Within DFT-r2SCAN, Ra2ScO3Cl [P4/nmm] is found to have a V/N of 20.0 Å³/atom.
Al2WO6 [#136] was studied in DFT-r2SCAN, where its mean Bader effective charge QB of Al equals 2.60 e, its mean Bader effective charge QB of W equals 3.22 e and its mean Bader effective charge QB of O equals -1.40 e.
Within r²SCAN+U, vanadium(III) orthophosphate [#62] is found to have a compression modulus of 66 GPa.
KCu2H3Se2O10 [C2/m] was studied in DFT-r2SCAN, where its effective density of states for holes at T = 300 K equals 2.1e+20 per cm³, its energy separation to the next valence band of the same spin equals 0.30 eV and its energy offset to the valence-band maximum of the other spin channel equals 0.49 eV.
Cu2CdSiSe2S2 [#5] was studied in DFT-r2SCAN, where its 3d orbital population per Cu atom (occupied states) equals 9.8, its mean energy of the filled copper 3d states measured from the valence band edge equals -1.69 eV, its 4d orbital population per Cd atom (occupied states) equals 10, its mean energy of the filled cadmium 4d states measured from the valence band edge equals -9.00 eV, its 3p orbital population per Si atom (occupied states) equals 2.2 and its 4p orbital population per Se atom (occupied states) equals 4.8.
AuScSnS3 [#63] was studied in DFT-r2SCAN, where its hole effective mass along b equals 0.20 m₀, its a-axis hole effective mass equals 0.62 m₀ and its effective hole mass along the crystallographic c axis equals 2.6 m₀.
Within DFT-r2SCAN, Zr2IrGe2 [#127] is found to have a mean Bader effective charge QB of Zr of 1.44 e, a mean Bader effective charge QB of Ir of -1.44 e and a mean Bader effective charge QB of Ge of -0.72 e.
C4H6ClLiN2 [Pca21] was studied in r²SCAN + spin-orbit coupling, where its SOC-induced valence-band spin splitting equals 0.00 meV and its conduction-electron spin splitting equals 0.00 meV.